Crystal & Space group & Functional & Alloy formation enthalpy from the Pm parent compounds In3GaAl4Sb8 and In3GaAl4As8 [meV per atom] \\
\hline
In3GaAl4Sb3As5 & No. 6 & vdW-DF2 & 17.36 \\